Simulation summary

[r2SCAN] diamond cubic Si (Fd-3m), Ti on Si's site, neutral: distance between Ti and its 4 nearest Si neighbours = 2.50 angstrom, k_stretch(Ti–Si) for the 4 nearest Si atoms = 7.9 eV/Å²